First-principles data

We ran PBEsol ΔSCF on r2SCAN+rVV10 geometries on an Al atom (bonded to 3 Cl, and to O of the surface) of intact adsorbed AlCl3 on a-Al2O3 with OH coverage of 7.2 nm⁻² (adsorbate coverage of 0.90 per nm²) (remark: not checked against measurements; one small patch, and a learned potential made the glass; the surface is metastable, as it has a lower form; a bond of the surface opens) and found that its Al 2p3/2 XPS peak shift in binding energy, referenced to Al with 3 bonded Cl neighbours in AlCl3 vapour is -2.66 eV. We ran PBEsol ΔSCF on r2SCAN+rVV10 geometries on an Al atom (bonded to 3 C, and to 2 Ru and Al of the surface) of intact adsorbed AlMe3 on bare RuAl(110) (coverage 1.00 per nm²) (remark: not checked against measurements) and found that its core-level Al 2p3/2 binding-energy shift (relative to Al bonded to 3 C in gaseous AlMe3, after adding the adsorbate-free surface's work function) is -1.80 eV. We ran PBEsol ΔSCF on r2SCAN+rVV10 geometries on an Al atom (bonded to 3 N, and to Ni of the surface) of intact adsorbed Al(NMe2)3 on pristine NiAl(110) (adsorbate coverage of 1.08 per nm²) (remark: not checked against measurements) and found that its core-level Al 2p3/2 binding-energy shift (relative to Al bonded to 3 N in gaseous Al(NMe2)3, after adding the adsorbate-free surface's work function) is -0.89 eV.